Calculated properties

| Crystal | Symmetry | Case | Method | Result | expt. |
|---|---|---|---|---|---|
| hafnium tantalum silicide (HfTa3Si2) | Fmm2, No. 42 | V(Si) (q = 0), 36-atom cell, from the pure elements | PBEsol | E_form 3.7 eV | - |
| titanium niobium aluminum carbide (TiNb5Al2C4) | P-3m1, No. 164 | Nb(Ti) (q = 0), 48-atom cell | r²SCAN | average outward displacement of the defect's nearest neighbors 0.023 Å; max. displacement of host atoms 0.024 Å | - |
| cesium lead bromide (CsPbBr3) | Cmcm, No. 63 | - | PBEsol | m_e* 0.61 m_0 | - |
| LiMgCl2Br | P21/m | (010) surface, 11.3 Å film | PBEsol | valence band maximum below the vacuum level 7.1 eV | - |
| intermetallic Fe6CoNi | R-3m, No. 166 | Co(Fe) (q = 0) (next to 8 Fe), 32-atom cell, from the pure elements | r²SCAN | E_form -0.5 eV | - |
| lithium platinum hydride (Li2PtH6) | Fm-3m, No. 225 | (111) surface plane, 7.6 Å film | HISS | electron affinity 2.3 eV | - |
| ThIrAl | P-62m | - | r²SCAN | lattice parameter a 7.181 Å; lattice parameter c 4.161 Å; crystal density 12.10 g/cm³; average nearest-neighbour interatomic distance 2.806 Å; shortest interatomic contact 2.642 Å | a = 7.176 Å (Fe2P type, along a) |
| vanadium gallium carbide (V4GaC3) | P6_3/mmc, No. 194 | S(C) (site 1 of 2), 16.7% S | vdW-DF-cx | density of states within about 0.4 eV of the Fermi energy 0.591 states/eV per atom | - |